Computed values

| Compound | Symmetry | System | Theory | Result | experimental value |
|---|---|---|---|---|---|
| tetragonal Pb2MnTiO6 | I4mm | double counting: following, bands: pbesol, kelvin: 600, wavelength: 633 | PBEsol+DMFT at 600 K with no U on the anions, paramagnetic, at long wavelengths | n(ω→0) from DMFT 3.01 | - |
| tellurobismuthite (Bi2Te3) | - | - | rev-vdW-DF2 | mass density 7.62 g/cm^3; energy above the lowest-energy combination of other phases -55 meV atom⁻¹ | density = 7.7 g/cm³ (300 K) |
| delafossite AgRhO2 | - | - | DFT (PBEsol) | mass density 8.06 g/cm^3; energy above the lowest-energy combination of other phases 94 meV atom⁻¹ | - |
| triclinic Bi2Hg4TaF12 | P1 | wavelength: 633, thickness: 10 | r²SCAN+rVV10 | redness (a*) 0.00; b* value 15; chroma √(a*² + b*²) 15; fraction of incident solar radiation absorbed by a flat surface 54 %; visible light transmission (VLT) at 10 nm film thickness 82 %; energy width of the hyperbolic regime 2.25 eV | - |